Computed values

r²SCAN+rVV10 gives C₁₄H₂₆Cl₄Hg₂N₂O₄P₂S₂ (No. 2) an EFG tensor eigenvalue Vzz for S of -16.4 ×10²¹ V/m², a (Vxx − Vyy)/Vzz at the S site of 0.82, a magnitude of CQ(S) of 27.6 MHz and a highest nuclear quadrupole resonance frequency of sulfur of 15.3 MHz.
DFT (r2SCAN) gives hexagonal Mn₃Sn an EFG tensor eigenvalue Vzz for Mn of 2.62 ×10²¹ V/m², a (Vxx − Vyy)/Vzz at the Mn site of 0.05, a magnitude of CQ(Mn) of 20.9 MHz, a highest nuclear quadrupole resonance frequency of manganese of 6.26 MHz, an EFG tensor eigenvalue Vzz for Sn of 3.07 ×10²¹ V/m² and a (Vxx − Vyy)/Vzz at the Sn site of 0.72.
DFT (r2SCAN) predicts that Ti₂PbC (No. 194) has an EFG tensor eigenvalue Vzz for Ti of 2.64 ×10²¹ V/m², a (Vxx − Vyy)/Vzz at the Ti site of 0.00, a magnitude of CQ(Ti) of 15.7 MHz, a highest nuclear quadrupole resonance frequency of titanium of 3.37 MHz, an EFG tensor eigenvalue Vzz for Pb of -66.1 ×10²¹ V/m² and a (Vxx − Vyy)/Vzz at the Pb site of 0.00.
DFT (r2SCAN) gives La₃RuSi₂ (No. 62) an EFG tensor eigenvalue Vzz for Ru of 16.9 ×10²¹ V/m², a (Vxx − Vyy)/Vzz at the Ru site of 0.42, a magnitude of CQ(Ru) of 188 MHz and a highest nuclear quadrupole resonance frequency of ruthenium of 54.7 MHz.